DFT results

[DFT-LDA] Mo₂W₃Ta (Cmm2, #35): volume per atom = 16 Å3/atom